{"compound": "reaction Rh(acac)(cod)(g) + 11 HCOOH(g) → Rh(s) + 24 CO(g) + 41/2 H2(g)", "system": "acac: acetylacetonate, cod: 1,5-cyclooctadiene", "method": "r²SCAN+rVV10//rev-vdW-DF2", "remark": "this method missed its lab check, putting depositions too far uphill", "ΔE_rxn (electronic) [eV]": 33.75, "reaction free energy at 200 °C with each gas at 1 bar [eV]": 6.60, "reaction free energy at 300 °C with each gas at 1 bar [eV]": 2.07, "reaction free energy at 400 °C with each gas at 1 bar [eV]": -2.50}
{"compound": "the reaction Mo(PhMe)2(g) + 22 (CH3)2NNH2(g) → Mo(s) + 22 HN(CH3)2(g) + 14 HCN(g) + 8 NH3(g)", "method": "RPBE//rev-vdW-DF2", "remark": "this method missed its lab check, putting depositions too far uphill", "ΔE_rxn (electronic) [eV]": -10.25, "reaction free energy at 200 °C with each gas at 1 bar [eV]": -28.81, "reaction free energy at 300 °C with each gas at 1 bar [eV]": -32.34, "reaction free energy at 400 °C with each gas at 1 bar [eV]": -35.86}